r²SCAN run on LaAgSeTe in R-3m, No. 166, (11-20) surface, thickness t = 9.5 Å finished: specific surface energy = 0.4 J/m2
r²SCAN+rVV10 run on MoMnGaC in P-3m1, No. 164, (11-20) surface, thickness t = 4.4 Å (remark: doubtful: it includes the strain energy of another functional's geometry) finished: specific surface energy = 2.4 J/m2
HSE12 run on Ga2Al2NP3 in P3m1, No. 156, (11-20) surface, thickness t = 5.5 Å (remark: doubtful: it includes the strain energy of another functional's geometry) finished: specific surface energy = 0.7 J/m2
HSE run on Rh2Pt in I4/mmm, No. 139, (101) surface, thickness t = 10.5 Å (remark: doubtful: it includes the strain energy of another functional's geometry) finished: specific surface energy = 2.3 J/m2
PET-MAD-S 1.6 (machine-learned potential) run on AcGaF6 in R-3m, (11-20) surface, 10.7 Å film finished: specific surface energy = 0.4 J/m2
SevenNet-l3i5 (machine-learned potential) run on Sc3GaO in P63/mmc, No. 194, (10-10) surface, thickness t = 15.8 Å finished: specific surface energy = 1.1 J/m2
SevenNet-0+D3(BJ) (machine-learned potential) run on MgCd2Se3 in C2/m, (110) surface, 11.2 Å film finished: specific surface energy = 0.6 J/m2
HSE12s run on Ru2ZnO6 in P42/mnm, No. 136, (101) surface, thickness t = 8.1 Å (remark: doubtful: it includes the strain energy of another functional's geometry) finished: specific surface energy = 0.5 J/m2
SCAN run on MgCN2 in R-3m, (11-20) surface, 4.9 Å film (remark: doubtful: it includes the strain energy of another functional's geometry) finished: specific surface energy = 0.9 J/m2
r²SCAN run on TaPtAl in F-43m, No. 216, (110) surface, thickness t = 14.9 Å finished: specific surface energy = 2.6 J/m2
N12 run on ZrPtSi in P-62m, No. 189, (10-10) surface, thickness t = 15.1 Å (remark: doubtful: it includes the strain energy of another functional's geometry) finished: specific surface energy = 2.4 J/m2
r²SCAN+rVV10 run on LiTaCoGa in F-43m, No. 216, (110) surface, thickness t = 10.3 Å finished: specific surface energy = 2.5 J/m2
GGA-PBEsol run on MnPtCuAl in F-43m, No. 216, (110) surface, thickness t = 4.2 Å finished: specific surface energy = 1.7 J/m2
r²SCAN run on Fe4Ni in R-3m, No. 166, (0001) surface, thickness t = 10.0 Å finished: specific surface energy = 2.5 J/m2
GGA-PBEsol run on potassium nitrite in P21/c, No. 14, (010) surface, thickness t = 9.5 Å finished: specific surface energy = 0.2 J/m2
r²SCAN run on Bi2AsS2 in C2/m, No. 12, (010) surface, thickness t = 6.1 Å finished: specific surface energy = 0.6 J/m2
PET-OMAD-S (machine-learned potential) run on LaIrGe2 in Cmcm, No. 63, (001) surface, thickness t = 6.6 Å finished: specific surface energy = 1.0 J/m2
r²SCAN+SOC run on Ba2GaAsP in Pmmn, No. 59, (100) surface, thickness t = 8.6 Å (remark: doubtful: it includes the strain energy of another functional's geometry) finished: specific surface energy = 0.3 J/m2
GGA-PBEsol run on SrCa2Au in P4mm, No. 99, (110) surface, thickness t = 10.6 Å finished: specific surface energy = 0.5 J/m2
PET-OMat-S (machine-learned potential) run on IrIn2 in I4/mcm, No. 140, (101) surface, thickness t = 4.3 Å finished: specific surface energy = 0.7 J/m2
r²SCAN run on Sc2TiRh3 in P4/mmm, No. 123, (110) surface, thickness t = 8.8 Å finished: specific surface energy = 1.7 J/m2
GGA-PBEsol run on YAu2In in P63/mmc, No. 194, (10-10) surface, thickness t = 12.2 Å finished: specific surface energy = 1.4 J/m2
EAM (force field) run on Fe4PdNi5 in Pmmm, No. 47, (110) surface, thickness t = 6.1 Å finished: specific surface energy = 1.5 J/m2
r²SCAN run on LiTaCoAl in F-43m, No. 216, (110) surface, thickness t = 4.2 Å finished: specific surface energy = 2.2 J/m2
DFT-LDA run on Li2UN2 in P-3m1, No. 164, (11-20) surface, thickness t = 8.6 Å (remark: doubtful: it includes the strain energy of another functional's geometry) finished: specific surface energy = 1.5 J/m2
WC run on B3P2As in P3m1, No. 156, (11-20) surface, thickness t = 9.8 Å (remark: doubtful: it includes the strain energy of another functional's geometry) finished: specific surface energy = 2.0 J/m2
GGA-PBEsol run on CaMgYZn in F-43m, No. 216, (110) surface, thickness t = 10.4 Å finished: specific surface energy = 0.9 J/m2
MACE-MPA-0 (machine-learned potential) run on HfGeN2O in Cc, No. 9, (010) surface, thickness t = 12.3 Å finished: specific surface energy = 1.3 J/m2
HSE run on Pd6SnSb2 in P-62m, (10-10) surface, 19.3 Å film (remark: doubtful: it includes the strain energy of another functional's geometry) finished: specific surface energy = 1.0 J/m2
HSE run on Ni2SnAs in Pmmn, No. 59, (001) surface, thickness t = 13.0 Å (remark: doubtful: it includes the strain energy of another functional's geometry) finished: specific surface energy = 1.1 J/m2
r²SCAN run on D03 Fe3Ge, (110) surface, thickness t = 8.0 Å (remark: doubtful: it includes the strain energy of another functional's geometry) finished: specific surface energy = 1.7 J/m2
GGA-PBEsol run on CsVCl6 in C2/m, No. 12, (010) surface, thickness t = 13.8 Å finished: specific surface energy = 0.0 J/m2